DFT results

The V_Ga defect in GaSc3Te6 in Cmc21 (in the growth limit that most favours this defect) was studied in r2SCAN+rVV10 with HSE06 band edges, where its energy of defect formation with the Fermi level at the gap centre equals 0.84 eV.

The C_N defect in AlIn3N4 in Cm (2a site at x = 0.2, y = 0, z = 0.22, in equilibrium with the competing phases the host would decompose into) was studied in r2SCAN with HSE06 band edges (remark: further charges may be stable), where its energy of defect formation with the Fermi level at the gap centre equals 2.68 eV.